DFT results

crystal; space group; method; result
MoO(PO4); Cc; hybrid DFT (HSE06); calculated minimum direct band gap 2.31 eV
Li3NpBr8; C2/m; r2SCAN+rVV10; calculated minimum direct band gap 0.45 eV
BiPoCl; P3m1; hybrid DFT (HSE06); "calculated minimum direct band gap 1.34 eV; calculated SOC-corrected band gap 0.00 eV"
K6MgO4; P63mc; GW (G0W0@r2SCAN); "calculated minimum direct band gap 3.99 eV; spectral weight of the quasiparticle peak at the VBM 0.74; Z(CBM) 0.84"
SrHgCd2F8; Pmmm; hybrid DFT (HSE06); "calculated minimum direct band gap 4.56 eV; calculated SOC-corrected band gap 4.34 eV; calculated min. direct gap (incl. SOC) 4.34 eV"
C25H24AgN8O3P; P1; hybrid DFT (HSE06); "calculated minimum direct band gap 4.52 eV; calculated SOC-corrected band gap 4.48 eV"
Rb3Pb2USe6; C2/m; hybrid DFT (HSE06); calculated minimum direct band gap 1.89 eV
Ba3CaTc2N6; P-3m1; hybrid DFT (HSE06); "calculated minimum direct band gap 2.07 eV; calculated SOC-corrected band gap 1.98 eV"